compound; case; method; remark; result
Ar at the coincidence interface of Mo(001) with TiN(001); one solute atom per 0.79 nm², matched at 8:9 surface cells, rotated by 45°, TiN strained by -0.7% and -0.7%; r2SCAN; "this method missed its lab check; an idealized interface, with no sites tried inside the TiN; a lower, rearranged form isn't counted"; "Rice-Wang change in the work of separation per solute atom (negative if embrittling) (solute on the TiN fracture surface) -4.55 eV; change in the work of separation per area (solute on the TiN fracture surface) -0.92 J/m²"
interstitial F at the metastable form of the Σ5 (310)[001] symmetric tilt grain boundary in θ-CuAl2; one impurity atom per 0.91 nm²; PBEsol; not checked against measurements; Rice-Wang change in the work of separation per solute atom (negative if embrittling) (solute at its most stable site on either fracture surface) -0.91 eV
In at the Σ5 (310)[001] symmetric tilt grain boundary in fcc Ir; one solute atom per 0.94 nm²; r2SCAN; only its sign was checked against measurements; "Rice-Wang change in the work of separation per solute atom (negative if embrittling) (solute left where the cleavage finds it) -0.95 eV; change in the work of separation per area (solute left where the cleavage finds it) -0.16 J/m²"
Al on a Si site at the Si-terminated NiSi2(111)/O-terminated α-quartz SiO2(0001) coincidence interface; one solute per 0.88 nm² of interface, lattice-matched at 7:4 surface cells with a 19.1° twist, mismatch strain of 2.4% and 2.4% taken up by SiO2; RPBE; "the same calculation in r2SCAN missed its lab check; an idealized interface, with no sites tried inside the SiO2; the partner has distorted; the conductor would break within itself first; the bare oxygen-rich face may have a lower form"; Rice-Wang change in the work of separation per solute atom (negative if embrittling) (solute on the NiSi2 fracture surface) 0.66 eV
Mg at the Cu(111)/Ta-terminated rock-salt TaN(111) coincidence interface; one solute per 0.72 nm² of interface, lattice-matched at 13:9 surface cells with a 13.9° twist, mismatch strain of -2.3% and -2.3% taken up by TaN; r2SCAN; "this method missed its lab check; an idealized interface, with no sites tried inside the TaN; the partner has distorted; the conductor would break within itself first"; "Rice-Wang change in the work of separation per solute atom (negative if embrittling) (solute on the TaN fracture surface) -0.58 eV; change in the work of separation per area (solute on the TaN fracture surface) -0.13 J/m²"
substitutional P on a Si site at the tetragonal MoSi2(110)/β-Si3N4(0001) coincidence interface; one solute per 0.53 nm² of interface, lattice-matched at 3:1 surface cells with a 29.9° twist, mismatch strain of 3.1% and 2.8% taken up by Si3N4; PBEsol; "the same calculation in r2SCAN missed its lab check; an idealized interface, with no sites tried inside the Si3N4; the fracture surfaces are metastable"; Rice-Wang change in the work of separation per solute atom (negative if embrittling) (solute on the MoSi2 fracture surface) 0.29 eV
Ta substituting for Al at the coincidence interface of NiAl(110) with Ru(0001); one solute atom per 0.93 nm², matched at 8:15 surface cells, rotated by 30°, Ru strained by -0.2% and -2.2%; r2SCAN; "this method missed its lab check; an idealized interface, with no sites tried inside the Ru; the conductor would break within itself first"; "Rice-Wang change in the work of separation per solute atom (negative if embrittling) (solute on the Ru fracture surface) 2.32 eV; change in the work of separation per area (solute on the Ru fracture surface) 0.40 J/m²"
Ag in hcp Ru at the symmetric tilt grain boundary with boundary plane (10-13) and rotation axis [1-210]; one impurity atom per 0.67 nm²; r2SCAN; "only its sign was checked against measurements; the host has moments that may be an artifact"; "Rice-Wang change in the work of separation per solute atom (negative if embrittling) (solute at its most stable site on either fracture surface) -1.65 eV; change in the work of separation per area (solute at its most stable site on either fracture surface) -0.40 J/m²"
Ga at the Σ3 symmetric tilt boundary with (112) boundary plane and [1-10] tilt axis in fcc Al; one impurity atom per 0.78 nm²; RPBE; only its sign in r2SCAN was checked against measurements; Rice-Wang change in the work of separation per solute atom (negative if embrittling) (solute at its most stable site on either fracture surface) -0.33 eV
Ar at a Σ3(110) twist GB in bcc Mo; one impurity atom per 0.84 nm²; RPBE; only its sign in r2SCAN was checked against measurements; Rice-Wang change in the work of separation per solute atom (negative if embrittling) (solute at its most stable site on either fracture surface) -7.93 eV
B solute at the Σ5(210)[001] STGB in fcc Au; one impurity atom per 0.76 nm²; r2SCAN; only its sign was checked against measurements; "Rice-Wang change in the work of separation per solute atom (negative if embrittling) (solute at its most stable site on either fracture surface) -0.20 eV; change in the work of separation per area (solute at its most stable site on either fracture surface) -0.04 J/m²"
Cl substituting for Mo at the coincidence interface of tetragonal MoSi2(110) with N-terminated WC-type TaN(0001); one solute atom per 0.71 nm², matched at 4:9 surface cells, rotated by 0.1°, TaN strained by 2.8% and 2.5%; RPBE; "the same calculation in r2SCAN missed its lab check; an idealized interface, with no sites tried inside the TaN; may depend strongly on the coverage; the fracture surfaces are metastable"; Rice-Wang change in the work of separation per solute atom (negative if embrittling) (solute on the TaN fracture surface) -5.83 eV
Zn at the Cu(001)/TiN(001) coincidence interface; one solute per 0.83 nm² of interface, lattice-matched at 13:9 surface cells with a 33.7° twist, mismatch strain of 1.5% and 1.5% taken up by TiN; r2SCAN; "this method missed its lab check; an idealized interface, with no sites tried inside the TiN"; "Rice-Wang change in the work of separation per solute atom (negative if embrittling) (solute on the Cu fracture surface) -0.29 eV; change in the work of separation per area (solute on the Cu fracture surface) -0.06 J/m²"
Cl substituting for Si at the coincidence interface of tetragonal MoSi2(110) with bcc Ta(110); one solute atom per 1.06 nm², matched at 3:7 surface cells, rotated by 24.7°, Ta strained by 1.4% and -3.1%; RPBE; "the same calculation in r2SCAN missed its lab check; an idealized interface, with no sites tried inside the Ta; the conductor would break within itself first"; Rice-Wang change in the work of separation per solute atom (negative if embrittling) (solute on the Ta fracture surface) -4.47 eV
Sn at the Σ5 (210)[001] symmetric tilt grain boundary in bcc W; one solute atom per 0.90 nm²; r2SCAN; only its sign was checked against measurements; "Rice-Wang change in the work of separation per solute atom (negative if embrittling) (solute at its most stable site on either fracture surface) -2.86 eV; change in the work of separation per area (solute at its most stable site on either fracture surface) -0.51 J/m²"
Rh(111)/bcc Ta(110) CSL heterointerface containing Ru; one impurity atom per 0.75 nm², near-coincidence match of 6:5 surface cells, in-plane rotation 19.5°, misfit accommodated by straining the tantalum -0.4% and -2.4%; r2SCAN; "this method missed its lab check; an idealized interface, with no sites tried inside the Ta; the host has moments that may be an artifact; the conductor would break within itself first"; "Rice-Wang change in the work of separation per solute atom (negative if embrittling) (solute on the Rh fracture surface) -0.17 eV; change in the work of separation per area (solute on the Rh fracture surface) -0.04 J/m²"
C substituting for Si at the coincidence interface of B20 CoSi(001) with N-terminated TiN(111); one solute per 1.15 nm² of interface, lattice-matched at 6:15 surface cells with a 0° twist, mismatch strain of 1.5% and -2.4% taken up by TiN; PBEsol; "the same calculation in r2SCAN missed its lab check; an idealized interface, with no sites tried inside the TiN; the interface was relaxed in a higher electronic state"; Rice-Wang change in the work of separation per solute atom (negative if embrittling) (solute on the TiN fracture surface) 0.16 eV
nickel at the coincidence-lattice interface between Ru(0001) and the N-terminated (0001) face of WC-type TaN; one solute per 1.01 nm² of interface, lattice-matched at 16:13 surface cells with a 13.9° twist, mismatch strain of 2.2% and 2.2% taken up by TaN; RPBE; "the same calculation in r2SCAN missed its lab check; an idealized interface, with no sites tried inside the TaN; the fracture surfaces are metastable"; Rice-Wang change in the work of separation per solute atom (negative if embrittling) (solute on the TaN fracture surface) 0.32 eV
Mo substituting for Ni at the coincidence interface of NiAl(110) with bcc Ta(110); one impurity atom per 0.70 nm², near-coincidence match of 2:3 surface cells, in-plane rotation 0°, misfit accommodated by straining the tantalum 0.1% and 0.1%; r2SCAN; "this method missed its lab check; an idealized interface, with no sites tried inside the Ta; the conductor would break within itself first"; "Rice-Wang change in the work of separation per solute atom (negative if embrittling) (solute on the Ta fracture surface) 1.11 eV; change in the work of separation per area (solute on the Ta fracture surface) 0.26 J/m²"
interstitial B at the coincidence interface of tetragonal MoSi2(110) with TiN(001); one solute atom per 1.06 nm², matched at 6:12 surface cells, rotated by 1.7°, TiN strained by 2.7% and -3.8%; r2SCAN; "this method missed its lab check; an idealized interface, with no sites tried inside the TiN"; "Rice-Wang change in the work of separation per solute atom (negative if embrittling) (solute on the TiN fracture surface) 2.33 eV; change in the work of separation per area (solute on the TiN fracture surface) 0.35 J/m²"
cobalt at the coherent interface between copper (111) and bilayer hexagonal BN; one solute per 0.66 nm² of interface, lattice-matched at 1:1 surface cells with a 0° twist, mismatch strain of 0.7% and 0.7% taken up by BN; rev-vdW-DF2; "the same calculation in r2SCAN missed its lab check; an idealized interface, with no sites tried inside the BN"; Rice-Wang change in the work of separation per solute atom (negative if embrittling) (solute on the Cu fracture surface) 0.02 eV
O substituting for N at the Σ3 (112)[1-10] symmetric tilt grain boundary in rock-salt TiN; one solute atom per 0.88 nm²; RPBE; not checked against measurements; Rice-Wang change in the work of separation per solute atom (negative if embrittling) (solute at its most stable site on either fracture surface) -0.83 eV
Zr at the coincidence interface of Ir(111) with β-Si3N4(0001); one solute atom per 1.60 nm², matched at 25:3 surface cells, rotated by 30°, Si3N4 strained by 3.2% and 3.2%; RPBE; "the same calculation in r2SCAN missed its lab check; an idealized interface, with no sites tried inside the Si3N4; the fracture surfaces are metastable"; Rice-Wang change in the work of separation per solute atom (negative if embrittling) (solute on the Ir fracture surface) 0.91 eV
Hf at the Σ5 (001) twist GB in fcc Rh; one impurity atom per 0.72 nm²; RPBE; only its sign in r2SCAN was checked against measurements; Rice-Wang change in the work of separation per solute atom (negative if embrittling) (solute left where the cleavage finds it) 0.45 eV